First-principles data

When a (010)-oriented AuAg4Al surface in No. 65 (6.3 Å film) is calculated with EAM (force field) (remark: doubtful), the surface energy per unit area is 0.87 J m-2. When neutral v_B in MnCo3B2 in No. 42 (36-atom cell, from the pure elements) is calculated with PBEsol, the ΔEf is 1.46 eV. When a (010)-oriented ordered Hf0.5Ti0.5N surface in No. 59 (8.7 Å film) is calculated with WC, the density of states within about 0.2 eV of the Fermi energy is 0.413 states/eV per atom. We ran HSE06 on Na3Ag3Mn3Te5S in No. 8 (close pair) (remark: not the ground state) and found that its calculated largest eigenvalue gap in the neighborhood of the Fermi level is 1.228 eV, its calculated energy separation between the highest filled and lowest empty states is 1.228 eV, its total spin moment per cell is 30 μ_B, its maximum local spin moment is 4.644 μ_B and its pairwise interaction energy ΔE_int (positive = repulsive) is -0.239 eV. We ran PBEsol on Na_Sr in BaSr2Pd in No. 63 (1 in 12) and found that its density of states within about 0.4 eV of the Fermi energy is 0.673 states/eV per atom. We ran rVV10 on In substituting for Ge in GeSb4Se4 in P-3m1 (1 in 4) and found that its substitutional energy is -0.40 eV. When a (010)-oriented Ni3Si4 surface in No. 12 (9.0 Å film) is calculated with MS1, the calculated bandgap is 0.00 eV. We ran optPBE-vdW on Co_Ti (7-fold site) in Ti5Te4 in No. 87 (1 in 15) and found that its substitutional energy is 1.11 eV. When Mo2P3 in No. 38 is calculated with PBEsol+DMFT, the highest long-lived on-site d-electron moment in the paramagnetic (PM) phase is 0.051 μ_B, the maximum short-time (τ = 0) d-shell moment is 1.729 μ_B and the mass enhancement m*/m is 1.084. We ran HSE06 on neutral v_F (5-fold site) in hexagonal Rb2GeF6 in No. 186 (36-atom cell, from the pure elements) (remark: doubtful: it includes the strain energy of another functional's geometry) and found that its ΔEf is 5.25 eV. When a two-dimensional crystal of ordered PtS0.5Se1.5 in No. 8 (2 layers) is calculated with LDA (remark: doubtful), the CBM depth below vacuum is 5.16 eV. We ran r²SCAN on Hf_Ti in TiNb2 in No. 139 (1 in 9) and found that its a-axis lattice constant is 3.317 Å, its c is 9.761 Å, its average distance from the dopant site to its 14 nearest neighbors is 3.101 Å and its per-atom volume change ΔV/V0 is 1.127 %.